First-principles data

At the RPBE//rev-vdW-DF2 level, the reaction CHC* → C2* + H* on Si-terminated TaSi2(10-12) shows an activation barrier from the adsorbed reactant of 1.79 eV.
At the r2SCAN+rVV10//rev-vdW-DF2 level, the reaction AlH2(Cp)* → AlH2* + (Cp)* on Al/Rh-terminated RhAl(110) (remark: the same calculation in rev-vdW-DF2 missed its lab check) shows an activation barrier from the adsorbed reactant of 0.44 eV and an energy of the transition state relative to the gas-phase reactant of -3.38 eV.
According to RPBE//rev-vdW-DF2, decomposition of adsorbed AlH2(CH3) to adsorbed AlH2 and adsorbed CH3 on Al/Ni-terminated NiAl(110) has an activation barrier from the adsorbed reactant of 1.05 eV and an energy of the transition state relative to the gas-phase reactant of -0.55 eV.
According to rev-vdW-DF2, the surface reaction cyclo[C(CH2CH3)CH2CH2CH2CH](ads) → cyclo[C(CH2CH3)CH2CH2CHCH](ads) + H(ads) on Ru(10-11) (remark: this method missed its lab check) has an activation barrier from the adsorbed reactant of 0.22 eV and an energy of the transition state relative to the gas-phase reactant of -1.50 eV.
According to RPBE//rev-vdW-DF2, the reaction N2H4* → 2 NH2* on Rh(111) precovered with 6.0 Cl per nm² (1.01 nm² cell) (remark: the barrier may be too low, as DFT didn't follow the whole path) has an activation barrier from the adsorbed reactant of 0.77 eV, a reverse activation barrier from the separately adsorbed products of 1.36 eV and an energy of the transition state less that on the clean surface, both relative to the gas of 0.32 eV.
At the optB88-vdW//rev-vdW-DF2 level, the elementary step SiCl3I* → SiCl3* + I* on Si-terminated MoSi2(10-11) (hexagonal phase) (remark: the same calculation in rev-vdW-DF2 missed its lab check) shows an activation barrier from the adsorbed reactant of 0.35 eV and an energy of the transition state relative to the gas-phase reactant of -0.30 eV.
According to r2SCAN+rVV10//rev-vdW-DF2, the reaction Al(C2H5)2* → Al(C2H5)* + C2H5* on Al-terminated RuAl(100) (remark: the same calculation in rev-vdW-DF2 missed its lab check) has an activation barrier from the adsorbed reactant of 0.82 eV.
At the RPBE//rev-vdW-DF2 level, the reaction C2H5* → CH3* + CH2* on Al-terminated Al3Ta(110) shows an activation barrier from the adsorbed reactant of 2.10 eV.
At the RPBE//rev-vdW-DF2 level, the CH3C(C)CH* fragmentation step giving CH3CC* + CH* on an Ni(111) slab shows an activation barrier from the adsorbed reactant of 1.04 eV.
At the RPBE//rev-vdW-DF2 level, the splitting of SiCl3CH2CHCH2* into CH2CHCH2* and SiCl3* on the NiSi2(111) surface with silicon as the outermost layer shows an activation barrier from the adsorbed reactant of 1.55 eV and an energy of the transition state relative to the gas-phase reactant of 1.57 eV.
According to RPBE//rev-vdW-DF2, the reaction MoO2Cl2* → MoOCl2* + O* on Mo(110) (remark: the saddle has no imaginary mode on a rigid slab; it probably has a faster way to split; further bonds break past the saddle) has an activation barrier from the adsorbed reactant of 0.07 eV and an energy of the transition state relative to the gas-phase reactant of -2.80 eV.
According to optB88-vdW//rev-vdW-DF2, the dissociation of adsorbed PF3 into adsorbed PF2 and F on Co(0001) (remark: the same calculation in rev-vdW-DF2 missed its lab check) has an activation barrier from the adsorbed reactant of 1.04 eV and an energy of the transition state relative to the gas-phase reactant of -0.45 eV.